Calculated properties

Formula & Space group & Method & Remark & net magnetic moment μ [μ_B/atom] \\
\hline
Ni5Sc2B4 & C2/m & r²SCAN & - & 0.00 \\
Fe4As5O13 & P-1 & r2SCAN+U & the magnetic order is undecided & 0.18 \\
NbTaTe4 & P1 & r2SCAN+rVV10 & - & 0.00 \\
Pd5Tb2Ge2 & P4/mmm & r²SCAN & 4f moments left out & 0.00 \\
CdBeSi2P4 & I-4 & r²SCAN & - & 0.00 \\
CdMg2Te3 & Cc & HSE06 & - & 0.00 \\
GaZnCuSe3 & Cm & r2SCAN+rVV10 & - & 0.00 \\
Mo3Sc2O12 & Pbcn & r²SCAN & - & 0.00 \\
Ga7InN8 & Cm & r2SCAN+rVV10 & - & 0.00 \\
CuNi2Ca4C5 & C2/m & r²SCAN & - & 0.00 \\
GaCdSm & P-62m & r²SCAN & 4f moments left out & 0.00 \\
GaMoNb2C2 & P63/mmc & r²SCAN & - & 0.00 \\
Zr2SiAsSe2 & P-4m2 & r²SCAN & - & 0.00 \\
Fe3Pt4Cu & P4/mmm & r²SCAN & - & 1.37 \\
SnHfSc & P4/nmm & r²SCAN & - & 0.00 \\
Ag16Cd7FeSi8O32 & C2 & r²SCAN & the magnetic order is undecided & 0.06 \\
La3BeInS7 & P63 & r²SCAN & - & 0.00 \\
RuTaO4 & Cmmm & r²SCAN & the magnetic order is undecided & 0.00 \\
Sn2Pd13 & P-1 & r²SCAN & - & 0.00 \\
Sc2BaF8 & C2/m & r²SCAN & - & 0.00 \\
Ti2Si2O7 & C2/m & PBE0 & - & 0.00 \\
SnAg2Se3 & Cmc21 & r²SCAN & - & 0.00 \\
CuPtBa2 & R3m & r²SCAN & - & 0.00 \\
MnV6Ge & Pm-3 & r²SCAN & - & 0.01 \\